Within LDA, Cd4SSe3TeZn (space group C2, No. 5) (remark: doubtful: it includes the strain energy of another functional's geometry) is found to have a formation energy referenced to the Imm2 phases of Cd4ZnSTe4 and Cd4ZnSSe4 of 4.676 meV/atom.